DFT results

## K₂MgGeTe₄ (I4̄2m, no. 121)
r2SCAN+rVV10 results
formation energy: -0.85 eV per atom